Q: What does TASK give for a V_O–2H complex near the Al2O3/As-terminated In0.5Ga0.5As(001) interface (1.0 Å inside the amorphous Al2O3 layer from interface 1, the top As-terminated (001) In0.5Ga0.5As face) (remark: one site in one model; shallow levels aren't counted; includes a wider rearrangement of the stack)?
A: The stable charge with the Fermi level at the VBM of In0.5Ga0.5As is 0.00 e and the stable charge with the Fermi level at the CBM of In0.5Ga0.5As is -2 e.